We ran DFT-PBEsol on Ni12ZrHfSb2 [I4/mmm, #139] and found that its V/N is 12 Å³/atom.

We ran optB86b-vdW on a substitutional bromine impurity at the sulfur site (BrS) in sulphotsumoite (Bi3Te2S) (on 1 of 6 sublattice sites) and found that its calculated energy gap between occupied and unoccupied states is 0.000 eV.

We ran r2SCAN+rVV10 on a substitutional magnesium impurity at the zinc site (MgZn) in ZnCo2ScGe2 [P-3m1, #164] (on 1 of 6 sublattice sites) and found that its ΔE_sub is 0.0 eV.

We ran PET-OMAD-S (machine-learned potential) on a neutral sulfur antisite on the gold site (SAu) in AlCu2AuS4 [I-42m, #121] (pure-element reservoirs, 32-atom supercell) and found that its E_form is 1.0 eV.

We ran DFT-HSE06 on the (100) facet of Nb5HfC4 [C2/m, #12] (19.9 Å slab) and found that its calculated energy band gap is 0.0 eV.

When Pb4O2SBr2 [C2/m, #12] is calculated with r2SCAN+rVV10, the m_e* is 0.27 m0.

When the (11-20) facet of GaV2C MAX phase (7.3 Å slab) is calculated with DFT-HSE06, the calculated energy band gap is 0.0 eV.

We ran TM on a neutral zinc antisite on the zirconium site (ZnZr) in GaZnZr4 [P4/mcc, #124] (24 atoms per supercell) (remark: doubtful: the average over energy may be far from the value at the Fermi level itself, and can even change the other way) and found that its DOS near E_F (about ±0.4 eV) is 1.072 states/eV per atom.

We ran DFT-PBEsol on a substitutional tantalum impurity at the titanium site (TaTi) in RhTi2 [I4/mmm, #139] (on 1 of 18 sublattice sites) and found that its ΔE_sub is 0.4 eV.

When the (11-20) facet of AlRu4Ta3 [R-3m, #166] (8.7 Å slab) is calculated with DFT-HSE06, the calculated energy band gap is 0.0 eV.

When the (001) facet of InPd2Sb [P2_1/c, #14] (12.3 Å slab) is calculated with DFT-PBEsol, the electron work function is 4.4 eV.

We ran optB88-vdW on a neutral titanium vacancy (VTi) (site 2 of 2) in AlTi2N [R3m, #160] (28 atoms per supercell) and found that its DOS near E_F (about ±0.4 eV) is 0.487 states/eV per atom.

We ran DFT-HSE06 on a neutral carbon vacancy (VC) in NbZr3C2N2 [P-6m2, #187] (32 atoms per supercell) and found that its DOS near E_F (about ±0.4 eV) is 0.236 states/eV per atom.

When NiCo2W [P4/mmm, #123] is calculated with BEEF-vdW, the DOS near E_F (about ±0.4 eV) is 0.860 states/eV per atom.

When a neutral antimony antisite on the indium site (SbIn) in In2BaSb [P4mm, #99] (32 atoms per supercell) is calculated with DFT-r2SCAN, the mean radial displacement of the defect's first coordination shell (positive outward) is 0.089 angstrom and the greatest distance moved by any host atom is 0.285 angstrom.

When the (11-20) facet of Al4Co3 [R3m, #160] (6.8 Å slab) is calculated with DFT-r2SCAN, the calculated energy band gap is 0.0 eV.